compound & space group & case & functional & remark & surface energy per unit area [J m-2] \\
\hline
TaWB6 & R3m & (01-12) surface plane & r²SCAN & - & 3.15 \\
BeZnAl6As8 & F-43m & (211) surface & r²SCAN & - & 0.78 \\
Pr4MgNi & F-43m & (100) surface plane, non-spin-polarized & r²SCAN & - & 0.94 \\
PbTi2SnO6 & P-1 & (012) surface plane & r²SCAN+rVV10 & - & 0.59 \\
Mg3Ga2AlB6 & P3m1 & (0001) surface plane & r²SCAN & - & 0.82 \\
LaZrOs4 & P63mc & (10-12) surface & PBE & - & 1.80 \\
Hf2GaSb3 & P-4m2 & (111) surface & r²SCAN+rVV10 & - & 1.28 \\
CaAu5 & F-43m & (111) surface plane & r²SCAN+rVV10 & - & 1.11 \\
Al3IrO6 & R3 & (0001) surface plane, another termination & r²SCAN & may be polar & 1.81 \\
BaY2BeO5 & I4/mcm & (112) surface plane & r²SCAN & - & 1.10 \\
half-Heusler YPdBi & F-43m & (100) surface plane & r²SCAN & - & 1.03 \\
BaHg & Pm-3m & (211) surface plane & PBE & - & 0.43 \\
ordered Hf0.5Zr0.5O & P-6 & (10-12) surface plane & r²SCAN & - & 1.66 \\
NiPtSi & Pnma & (112) surface plane, non-spin-polarized & r²SCAN & - & 1.66 \\
NaLa5H5S4 & R3m & (01-18) surface plane & r²SCAN & - & 0.64 \\
LaMg2Si2 & P4/mmm & (102) surface & r²SCAN & - & 1.19 \\